Simulation summary

Calculations on AcBO3 (P21/m, No. 11) with DFT-r2SCAN yield a rigidity modulus of 43 GPa and a Young modulus of 113 GPa.

Calculations on CuSc3O6 (Ibca) with DFT-r2SCAN yield a rigidity modulus of 64 GPa and a Young modulus of 167 GPa.

With DFT-r2SCAN, we obtain for Zr3Si2As4 (Pmm2, No. 25) a rigidity modulus of 72 GPa and a Young modulus of 181 GPa.

With DFT-r2SCAN, we obtain for Nb3Ir5 (Amm2) a rigidity modulus of 142 GPa and a Young modulus of 366 GPa.